formula; space group; system; theory; result
RuCu3; Pmmm, #47; -; DFT-PBEsol; "mean density of states in a window of roughly ±0.2 eV centred on EF 0.732 states/eV per atom; average Fermi velocity 3.969 10⁵ m/s; Hill shear modulus 64.36 GPa; E_VRH 174.4 GPa; direction-averaged ωp 5.843 eV; ⟨ρλ⟩ (orientational average) 7.691 10⁻¹⁶ Ω m²"
TaB; Cmcm; +1.6% biaxial strain in the (001) plane, other dimensions held; HSEsol; "mean density of states in a window of roughly ±0.2 eV centred on EF 0.193 states/eV per atom; average Fermi velocity 7.152 10⁵ m/s; E_strained − E_unstrained 12.95 meV atom⁻¹; half-trace of the in-plane stress tensor (compression negative) 11.28 GPa"
MgZr2Rh3; P4/mmm, #123; cell parameters taken from MgTi2Rh3; optB88-vdW; mean density of states in a window of roughly ±0.2 eV centred on EF 0.630 states/eV per atom
Ti2VSi3; Amm2; -; HISS; mean density of states in a window of roughly ±0.2 eV centred on EF 0.295 states/eV per atom
Ta2NbIr; Ama2; -; DFT-r2SCAN; mean density of states in a window of roughly ±0.2 eV centred on EF 0.444 states/eV per atom
NbVW; P-3m1, #164; -; DFT-PBEsol; mean density of states in a window of roughly ±0.2 eV centred on EF 1.089 states/eV per atom
WNbGe2Si2; Cm, #8; -; DFT-HSE06; mean density of states in a window of roughly ±0.2 eV centred on EF 0.222 states/eV per atom
Ti3Mo; Immm; -; DFT-PBEsol; "mean density of states in a window of roughly ±0.2 eV centred on EF 1.351 states/eV per atom; average Fermi velocity 2.747 10⁵ m/s; Hill shear modulus 52.44 GPa; E_VRH 139.6 GPa; direction-averaged ωp 4.579 eV; ⟨ρλ⟩ (orientational average) 7.801 10⁻¹⁶ Ω m²"